2H-MoSe2 (P63/mmc), Ga on Mo's site | r2SCAN+rVV10 (remark: the spin is unsure) | unpaired electrons (charge -1): 2 | unpaired electrons (charge -2): 1 | unpaired electrons (charge -3): 0.0 | local moment on the Ga atom (charge -1, in its PAW sphere): 0.00 μB | local moment on the Ga atom (charge -2, in its PAW sphere): 0.01 μB
HF on hydroxylated monoclinic ZrO2(001) with 7.5 bridging OH per nm², coverage 0.93 per nm², intact | r2SCAN+rVV10 (remark: not checked against measurements; at best metastable, as a reacted form is lower in r2SCAN+rVV10) | adsorption energy (negative if bound): -0.60 eV
gas-phase dissociation RuMeCl → RuMe + Cl | ωB97M-V//ωB97X-D3(BJ) (remark: not checked against measurements; a ground state's spin is unsure) | bond dissociation energy at 0 K: 3.66 eV
silicon (100) surface, 2×1 dimer reconstruction, with one hydrogen atom on each dimer atom, tricarbonyl(trimethylenemethane)ruthenium adsorbed on a full inhibitor layer of butylphosphonic acid (bound by BuPO3H2 + H* → PC4H10O3* + H2; 5.1 per nm²), 1.18 nm² cell, gas at 10 Pa | transition-state theory on rev-vdW-DF2//r2SCAN+rVV10 (remark: not checked against measurements; with estimated vibrations) | log10 of the equilibrium fractional coverage by the intact molecule, ignoring reactions (250 °C): -9.7
gaseous AlCl2(OPh), name: dichloro(phenoxo)aluminium | ωB97X-D3(BJ) | Hirshfeld charge on the Al atom: 0.62 e | Hirshfeld charge on each Cl atom: -0.18 e | Hirshfeld charge on the phenoxo ligand: -0.25 e
SiC (4H polytype, (0001) surface, one H bound to each top Si), reaction Si-H* + MoO2Cl2 → Si-MoO2Cl* + HCl, 0.98 nm² cell, gas at 10 Pa | transition-state theory on ωB97M-V//r2SCAN+rVV10 (remark: r2SCAN+rVV10 missed its lab check on sticking probabilities; a lower path may exist; on the hexagonally stacked one of this polytype's two terraces; with estimated vibrations) | log10 of the rate constant of the reaction from the adsorbed state in s⁻¹ (250 °C): -15.0
amorphous InGaZnO4 of low density (4.75 g/cm³), O atom (bonded to 2 Ga and 1 Zn; 3.25 Å from the defect) at an O vacancy (charge 0; the missing O was bonded to 1 In and 2 Ga; nearest metals In at 1.6 Å, Ga at 1.6 Å, Ga at 2.5 Å, Ga at 3.3 Å and Ga at 3.6 Å) | r2SCAN (remark: such values missed their lab check; a learned potential made the glass; includes a lasting rearrangement of the glass) | quadrupole coupling C_Q of ¹⁷O: 4.80 MHz | field-gradient asymmetry η: 0.56
non-crystalline Ga2O3, O atom (bonded to 3 Ga; 2.58 Å from the defect) at an O vacancy (charge 0; the missing O was bonded to 3 Ga; nearest metals Ga at 1.4 Å, Ga at 1.5 Å, Ga at 2.3 Å, Ga at 3.2 Å and Ga at 3.6 Å) | r2SCAN (remark: not checked against measurements; a learned potential made the glass; with the core hole its sign may differ) | initial-state O 1s binding-energy shift (relative to its element's mean in the defect-free film): 0.13 eV | initial-state O 1s binding-energy shift (relative to the same atom without the defect): -0.05 eV
monoclinic (P21/c) HfO2 with Gd on 6.25% of the cation sites and compensating vacancies on 1.56% of the O sites, clamped to the polar phase's (001) plane at -3% biaxial strain, in its own lowest orientation, one quasi-random Hf30Gd2O63 cell | r2SCAN (remark: not checked against measurements; 4f levels left out) | calculated band gap (counting any defect levels): 4.28 eV
Cl in the symmetric tilt Σ3(111)/[1-10] GB of fcc Cu, one solute atom per 0.66 nm² | PBEsol (remark: only its sign in r2SCAN was checked against measurements) | Rice-Wang change in the work of separation per solute atom (negative if embrittling) (solute left where the cleavage finds it): -2.82 eV
oxygen vacancy near the a-Al2O3/a-SiO2 interface, 0.1 Å into the amorphous SiO2 from interface 2, at a site bonded to 1 Al + 1 Si | HISS (remark: one site in one model; a nearby site is lower; a lower state of another sort isn't counted; includes a wider rearrangement of the stack; not converged with the cell's size; the same calculation in HSE06 missed its lab check) | effective correlation energy U (charge +1): -0.34 eV
α-ThSi2-type LaSi2 (I41/amd) | r2SCAN | lattice constant a: 4.376 Å | lattice constant c: 13.696 Å [experiment: a = 4.28 Å (ThSi2 type)]
gaseous Ni(O)H⁻, triplet, anion of: hydridooxonickel | ωB97X-D3(BJ) | harmonic wavenumber (mode 1 of 4 in ascending order): 312 cm-1 | harmonic wavenumber (mode 2 of 4 in ascending order): 313 cm-1 | harmonic wavenumber (mode 3 of 4 in ascending order): 872 cm-1 | harmonic wavenumber (mode 4 of 4 in ascending order): 1575 cm-1
reaction H2* → 2 H* on Ru(0001) precovered with 1.9 dmbd per nm², 1.59 nm² cell, dmbd: 2,3-dimethylbutadiene | r2SCAN+rVV10//rev-vdW-DF2 (remark: the same calculation in rev-vdW-DF2 missed its lab check on clean surfaces' barriers; an adsorbed state may be short-lived) | activation barrier from the adsorbed reactant: 0.00 eV
monoclinic HfO2 (P21/c), Sn on Hf's site, net spin 1 μB at charge +1 and 0 μB at charge 0 | HSE06 (remark: the host also self-traps holes; such energies were too low in their lab check) | vertical photoionization energy (hole release from charge +1): 1.39 eV
gas-phase dissociative ionization e⁻ + PH2Ph → PH2⁺ + Ph + 2 e⁻ | ωB97M-V//ωB97X-D3(BJ) (remark: not checked against measurements) | thermochemical threshold energy at 0 K: 13.22 eV